First-principles data

| compound | symmetry | system | theory | remark | result | lab value |
|---|---|---|---|---|---|---|
| TiV₂MoSe₆ | R3 | - | revTPSS | doubtful | calculated band gap 0.00 eV | - |
| rhombohedral BTO | - | - | GW (G₀W₀@HSE06) | - | calculated band gap 4.26 eV | BaTiO3 (P4mm): band gap = 3.3 eV (n-type) |
| Y6Zn3Al2Ga | Immm | - | HSE06 | - | mean density of states in a window of roughly ±0.4 eV centred on EF 0.465 states/eV per atom; energy relative to the composition-weighted average of Y₂ZnAl and Y₂ZnGa in their Fm3̄m forms -1.243 meV atom⁻¹ | - |
| TaMo₈ | I4/mmm | P = 4.5 GPa | M11-L | - | mean density of states in a window of roughly ±0.2 eV centred on EF 0.449 states/eV per atom | - |
| Cu3SbS2Te2 | Cmm2 | on the lattice of Cu3VS2Te2 | PET-OMat-S (machine-learned potential) | without LO-TO splitting | highest Γ-point phonon frequency 262 cm-1 | - |
| Cd₃PbTe₄ | Pmm2 | - | HSE06 | - | mass density 5.715 g cm⁻³; average nearest-neighbor distance 2.880 Å; unit cell dimension a 4.688 Å; cell length b 9.670 Å; c 6.761 Å; average nearest-neighbor distance at the 4-coordinate Pb site 3.134 Å | - |
| Zn₂Y₂Cu₂As₃P | Cm | (001) in-plane biaxial strain of +1% | r²SCAN | without LO-TO splitting | highest Γ-point phonon frequency 285 cm-1 | - |
| YZrB4 | P6/mmm | 2 + 2 superlattice | PBEsol | - | formation enthalpy -0.86 eV atom⁻¹ | - |